DFT results

With r2SCAN meta-GGA, we obtain for the (201) face of orthorhombic CaCe₂ThN₄ (calcium cerium thorium nitride) (Cmmm) a work function of 1.45 eV.